monoclinic Co10CuNi (space group Cm)
functional: DFT-r2SCAN
mean interatomic distance between nickel and its 12 nearest neighbouring atoms: 2.475 Å
mean interatomic distance between copper and its 12 nearest neighbouring atoms: 2.484 Å

orthorhombic NiPd3Cu2Sn2 (space group Pmmm)
functional: DFT-r2SCAN
mean interatomic distance between nickel and its 12 nearest neighbouring atoms: 2.752 Å

orthorhombic Co10Ni3Pt3 (space group Imm2)
functional: DFT-r2SCAN
mean interatomic distance between nickel and its 12 nearest neighbouring atoms: 2.535 Å

Au5CuNi3 (space group Fmm2)
functional: DFT-PBEsol
mean interatomic distance between nickel and its 12 nearest neighbouring atoms: 2.705 Å

orthorhombic TaNi3Pd3Al (space group Fmm2)
functional: DFT-r2SCAN
mean interatomic distance between nickel and its 12 nearest neighbouring atoms: 2.654 Å

monoclinic Fe3Co6Ni4Pd2 (space group Cm)
functional: DFT-PBEsol
mean interatomic distance between nickel and its 12 nearest neighbouring atoms: 2.511 Å
mean interatomic distance between palladium and its 12 nearest neighbouring atoms: 2.524 Å

NiPtAgCuAl4 (space group Pmm2)
functional: DFT-r2SCAN
mean interatomic distance between nickel and its 12 nearest neighbouring atoms: 2.702 Å

Fe3Pt5Ni2 (space group P2/m)
functional: DFT-r2SCAN
mean interatomic distance between nickel and its 12 nearest neighbouring atoms: 2.677 Å

monoclinic Co4NiPt4Cu (space group Cm)
functional: DFT-PBEsol
mean interatomic distance between nickel and its 12 nearest neighbouring atoms: 2.631 Å
mean interatomic distance between platinum and its 12 nearest neighbouring atoms: 2.666 Å

monoclinic Fe5Ni3Ir3Ga (space group C2)
functional: DFT-PBEsol
mean interatomic distance between nickel and its 12 nearest neighbouring atoms: 2.562 Å
mean interatomic distance between iridium and its 12 nearest neighbouring atoms: 2.562 Å

orthorhombic Fe3Ni3Pt8In2 (space group Fmm2)
functional: DFT-r2SCAN
mean interatomic distance between nickel and its 12 nearest neighbouring atoms: 2.736 Å

monoclinic Mn2FeNi2 (space group C2/m)
functional: DFT-PBEsol
mean interatomic distance between nickel and its 12 nearest neighbouring atoms: 2.475 Å

orthorhombic MgNiPd3Ag4 (space group Imm2)
functional: DFT-r2SCAN
mean interatomic distance between nickel and its 12 nearest neighbouring atoms: 2.780 Å

TiTa5NiPt (space group Pmm2)
functional: DFT-r2SCAN
mean interatomic distance between nickel and its 12 nearest neighbouring atoms: 2.843 Å

monoclinic W2Co2NiRh (space group C2)
functional: DFT-r2SCAN
mean interatomic distance between nickel and its 12 nearest neighbouring atoms: 2.617 Å
mean interatomic distance between rhodium and its 12 nearest neighbouring atoms: 2.623 Å

orthorhombic Ni3PtAg2Cu2Al8 (space group Fmm2)
functional: DFT-r2SCAN
mean interatomic distance between nickel and its 12 nearest neighbouring atoms: 2.626 Å